Computed values

1. wurtzite ZnO(10$\bar{1}$0) face after fluorination to 11.9 F atoms per nm², surface Zn atom (bonded to 2 O and 2 F, and to O of the adsorbate; 1.0 Å below the adsorbate-free surface's top heavy atom) beside intact adsorbed RuO4, coverage 0.75 × 10¹⁴ cm⁻²: r2SCAN ΔSCF on r2SCAN+rVV10 geometries (remark: its lab check passed, but had no case like this; the surface is metastable, as it has a lower form; its calibration, in a metal, may not carry over) core-level Zn 2p3/2 binding energy (from the vacuum level of the adsorbate-free surface, calibrated to one measured line) 1028.04 eV
2. α-AlF$_3$(01$\bar{1}$2) plus one AlF$_3$ unit, ligand transfer F* + TiCl4 → Cl* + TiFCl3, which hands Cl to the added Al atom (originally bonded to 5 F; already with 1 Cl in place of as many F), 1.92 nm² surface cell: transition-state theory on rev-vdW-DF2//r2SCAN+rVV10 (remark: r2SCAN+rVV10 missed its lab check on barriers; a higher saddle may lie on the way; a lower path may exist; the barrier may be largely the molecule's release from another site; the products lie above the transition state) log10 of the rate of crossing the barrier in s⁻¹ (from the gas at 1 Torr, per free site, 250 °C) -0.2, log10 of the rate of crossing the barrier in s⁻¹ (from the gas at 1 Torr, per free site, 350 °C) 0.3, log10 of the rate constant of crossing the barrier in s⁻¹ (from the adsorbed state, 150 °C) -2.3, log10 of the rate constant of crossing the barrier in s⁻¹ (from the adsorbed state, 250 °C) 1.1, log10 of the rate constant of crossing the barrier in s⁻¹ (from the adsorbed state, 350 °C) 3.4
3. third transition state in the aqueous cleavage of the Si-O bond of Si(OH)3-OGe(OH)3 (a cluster model of SiGe's oxide) by HF with H3PO4, 3 further explicit waters, etchant at 1 mol/L, its parts already together, associative path; at this point: Si-O breaks: B3LYP-D4/C-PCM Si-O distance (bond to the leaving group) 2.288 Å, magnitude of the imaginary frequency 133 cm-1
4. a-In-Ga-O (cation ratio In:Ga = 1:5), O atom (bonded to 3 Ga; 2.63 Å from the defect) at an O vacancy holding two H (charge 0; as two H on metals; the missing O was bonded to 3 Ga; nearest metals Ga at 1.9 Å, Ga at 1.9 Å, Ga at 2.1 Å, Ga at 3.1 Å and Ga at 3.6 Å): LAK on r2SCAN geometries (remark: such values missed their lab check; a learned potential made the glass; the sign means little, as η is near 1) quadrupole coupling C_Q of ¹⁷O 2.63 MHz
5. bare tetragonal SrTiO3(001), TiO2-ended, etch step *TiCl + HCl(g) → *TiCl-Cl + H (on 1 O) (HCl splitting its H-Cl bond; once the site has reacted with 1 HCl), 1.21 nm² cell: RPBE//r2SCAN+rVV10 (remark: not checked against measurements; a higher saddle may lie on the way; the saddle covers only a later part of the step; the saddle may be that of another motion) activation barrier (from the adsorbed state) 0.28 eV, transition-state energy (relative to the separated reactants) -0.04 eV
6. rutile germanium(IV) oxide, As on the Ge site ($\mathrm{As_{Ge}}$), N↑ − N↓ equivalent to 1 μB at q = 0 and 0 μB at q = -1: DD-r2SCAN (remark: one charge is never the lowest (negative U); such values missed their lab check) relaxation energy (charge 0, from the geometry of charge -1) 1.24 eV, Huang Rhys factor (charge 0, from the geometry of charge -1) 18, effective phonon energy (charge 0, along the 0/-1 configuration coordinate) 64 meV, relaxation energy (charge -1, from the geometry of charge 0) 1.13 eV, Huang Rhys factor (charge -1, from the geometry of charge 0) 16, effective phonon energy (charge -1, along the 0/-1 configuration coordinate) 66 meV
7. aniline adsorbed on fluorinated hexagonal La2O3(0001), with 15.0 F per nm², molecular adsorption, coverage 0.83 nm⁻²: r2SCAN+rVV10 (remark: one of several forms of this termination; the surface is metastable, as it has a lower form) deformation energy of the surface 0.16 eV, deformation energy of the adsorbate 0.02 eV, interaction energy of the deformed adsorbate and surface -1.39 eV, nonlocal dispersion term of the adsorption energy -0.45 eV
8. otherwise clean (110)-oriented AlAs surface, reaction H2(g) + CH3* → H* + CH4(g) (exchange with a surface group; the molecule's H atom bonds to the surface group's C atom, and the rest of the molecule stays on the surface) at a surface Al atom, adjacent As-H group, surface supercell of 1.36 nm²: transition-state theory on r2SCAN+rVV10 (remark: not checked against measurements) log10 of the rate of crossing the barrier in s⁻¹ (from the gas at 1 Torr, per free site, 400 °C) -4.4, log10 of the rate of crossing the barrier in s⁻¹ (from the gas at 1 Torr, per free site, 550 °C) -3.0, log10 of the rate of crossing the barrier in s⁻¹ (from the gas at 1 Torr, per free site, 700 °C) -2.0
9. (111) BaF$_2$ surface, reaction Ba* + F* + H2(g) → BaH* + HF(g) at a top Ba atom (originally bonded to 7 F), 1.48 nm² surface cell: HSE06-D3(BJ)//r2SCAN+rVV10 (remark: not checked against measurements) reaction energy of the ligand's uptake 2.29 eV
10. bixbyite scandium sesquioxide, vanadium on the Sc site, Wyckoff 24d, CN = 6 (O), d$_{avg}$ = 2.12 Å, μ$_i$ = μ$_i$(elemental phase): DFT-HSE06 (remark: a hybrid suits this metal reservoir poorly; not checked against measurements) formation energy with Fermi level in mid gap 2.56 eV, most stable charge with Fermi level in mid gap 0.00 e, formation energy with Fermi level at valence band top (charge +2) -1.71 eV, formation energy with Fermi level at valence band top (charge +1) -0.04 eV, formation energy with Fermi level at valence band top (charge 0) 2.56 eV, formation energy with Fermi level at valence band top (charge -1) 7.06 eV
11. GaAlAs2 (P-4m2) with Zn on 6.25% of the Ga sites (6.8×10²⁰ cm⁻³), ordered alloy, periodic array of neutral dopants, at the undoped r2SCAN lattice, no spin-orbit coupling: HSE06 on r2SCAN geometries (remark: this method missed its lab check) computed change in the band gap (undoped host with as many holes in jellium) -0.014 eV, rise of the absorption edge (undoped host with as many holes in jellium) 0.247 eV, optical effective mass (undoped host with as many holes in jellium) 0.468 m_e, unscreened plasma energy (undoped host with as many holes in jellium) 1.42 eV
12. gaseous Ni(OH)(hfac), name: (hexafluoroacetylacetonato)(hydroxo)nickel: ωB97M-V//ωB97X-D3(BJ) (remark: spin-contaminated) C 2p share of the orbital emptied by vertical ionization 54 %, O 2p share of the orbital emptied by vertical ionization 40 %, root-mean-square radius of the orbital emptied by vertical ionization 1.8 Å
13. Ruddlesden-Popper Sr$_4$Ti$_3$O$_{10}$ with 2 La_Sr + 2 Na_Sr in a supercell of 2 formula units, lowest arrangement found, stress-free, space group Pc, the ideal Ruddlesden-Popper cell's axes a ≤ b: PBEsol on r2SCAN+rVV10 geometries (remark: not checked against measurements; the Ruddlesden-Popper cell can't hold tilts that may lower it; its symmetry isn't settled) mean Born effective charge of Sr along a 2.45 e, mean Born effective charge of Sr along b 2.45 e, mean Born effective charge of Sr along c 2.82 e, mean Born effective charge of Na along a 1.09 e, mean Born effective charge of Na along b 1.09 e, mean Born effective charge of Na along c 1.51 e
14. sapphire (aluminum(III) oxide), Pt in an interstitial position ($\mathrm{Pt_{i}}$), charge +1, spin 1/2, about C1 symmetry, nucleus: Al with 4 O at 1.75 to 1.95 Å and 1 Pt at 2.19 Å, 2.19 Å from the atom with the most spin: r2SCAN on HSE06 geometries (remark: the isotropic part lacks core polarization) isotropic ²⁷Al hyperfine coupling a -34.7 MHz, axial ²⁷Al hyperfine coupling b (A∥ = a + 2b) -0.78 MHz
15. TiSi$_2$O$_6$ (amorphous), one Kr atom, most favorable site in one cell, center to nearest glass atom 3.24 Å before insertion, shortest contact after insertion 3.35 Å for Kr–O: PBE0-D3(BJ) on r2SCAN+rVV10 geometries (remark: not checked against measurements; a learned potential made the glass; bonds of the glass change) solution energy (from the free gas, negative if bound) -0.19 eV
16. Ru(0001) with one hcp-bound O atom per four top-layer Ru atoms (2×2 periodicity), Cl atom (bonded to Ge; one of 3 alike) of intact adsorbed GeCl4, coverage 0.99 × 10¹⁴ cm⁻²: r2SCAN+rVV10 (remark: at best metastable, as a reacted form is lower) bond length Cl-Ge 2.12 Å, height above the adsorbate-free surface's top heavy atom 2.5 Å
17. bare TiO$_2$ anatase (101) surface, N atom (bonded to N, and to Ti of the surface) of intact adsorbed N2O, coverage 0.86 × 10¹⁴ cm⁻²: r2SCAN ΔSCF on r2SCAN+rVV10 geometries (remark: less sure, as electrons probably drifted into a level that the hole pulls down) core-level N 1s binding energy (from the vacuum level of the adsorbate-free surface, calibrated to one measured line) 407.41 eV
18. solid Ga2(C7H10F6NO2)2(Me)4 (C7H10F6NO2 has SMILES COCCNCC([O-])(C(F)(F)F)C(F)(F)F), hypothetical molecular crystal built by substitution into the In analogue's structure, P21/c, 2 f.u. per primitive cell: r2SCAN+rVV10//rev-vdW-DF2 (remark: the same calculation in rev-vdW-DF2 missed its lab check on differences between like compounds; melting and decomposition are ignored; the molecule's bonds changed as the crystal relaxed, so its structure may be wrong; the molecule's bonding changes as it leaves the crystal) log10 of the vapor pressure in Pa (25 °C) -3.1, log10 of the vapor pressure in Pa (75 °C) -0.2, log10 of the vapor pressure in Pa (125 °C) 2.0, sublimation temperature at a vapor pressure of 1 Torr 401 K
19. amorphous In-Ga-Zn oxide (In:Ga:Zn = 2:1:2), metal with a share of the trapped electrons at an O vacancy (charge 0): LAK ΔSCF on r2SCAN geometries (remark: not checked against measurements; a learned potential made the glass; some sites may ionize in a larger cell) core-level In 3d binding-energy shift (relative to its element's mean in the defect-free film, mean over the 5 sites where it's bonded to 5 O) -0.37 eV
20. CH$_3$C(CH$_3$)CH$_3$(ads) on Si-terminated t-WSi$_2$(112) (N precoverage = 7.2 nm⁻²), surface cell area 1.24 nm²: rev-vdW-DF2 (remark: the surface itself rearranges) shortest bond from adsorbate C to surface Si 1.91 Å, longest C-C bond length within the adsorbate 1.54 Å
21. vapor-phase ligand metathesis of Ga(CH$_3$)$_3$ with SiF$_4$ giving Ga(CH$_3$)$_2$F and SiF$_3$CH$_3$: r2SCAN-D4//ωB97X-D3(BJ) (remark: not checked against measurements) activation enthalpy at 298 K (from separated reactants, singlet path) 60.9 kJ/mol
22. amorphous In-Ga-Zn oxide (In:Ga:Zn = 1:2:1), O atom (of a hydroxyl; neighbours Zn at 2.02 Å (which has 4 O), In at 2.22 Å (6 O), In at 2.28 Å (6 O); H at 0.989 Å; 0.99 Å from the defect) at interstitial H (charge -1; as a hydroxyl; nearest metals Zn at 2.3 Å, Ga at 2.6 Å, In at 2.7 Å, In at 2.7 Å and In at 2.8 Å): LAK ΔSCF on r2SCAN geometries (remark: a learned potential made the glass; metals trap two of the electrons, and in HSE06 such forms are almost never as stable as charge +1; includes a lasting rearrangement of the glass; without the cell's charged background, about 0.2 eV higher per unit of positive charge) core-level O 1s binding-energy shift (relative to its element's mean in the defect-free film) 1.35 eV
23. reactant complex of the gas-phase ligand exchange Sn(N(CH3)2)4 + SiH2Cl2 → Sn(N(CH3)2)3Cl + SiH2ClN(CH3)2, spin singlet: ωB97X-D3(BJ) entropy at 298 K and 1 bar relative to the separated reactants -191.4 J/(mol K), N-Si distance (additional bond between the two reactants) 2.24 Å, N-Si Mayer bond order (additional bond between the two reactants) 0.38, total Hirshfeld charge on the first reactant's atoms 0.43 e
24. Zn2SnO4 (P4122) with Cl on 3.12% of the O sites (1.5×10²¹ cm⁻³), periodic array of neutral dopants, site beside 3 Zn and 1 Sn, at the undoped r2SCAN lattice, site symmetry 1, no spin-orbit coupling: LAK on r2SCAN geometries (remark: not checked against measurements) band velocity relative to the undoped band's (corrected for the array's band folding, at the Fermi surface) 0.98, spectral weight kept by the unfolded band (at the Fermi surface) 96 %, share of the band on Cl (at the Fermi surface) 1.9 %, share of the band on the replaced atom before doping (at the Fermi surface) 1.6 %